| formula | space group | functional | magnetic moment [μB/atom] |
|---|---|---|---|
| BaZnGeO4 | P63 | HSE06 | 0.00 |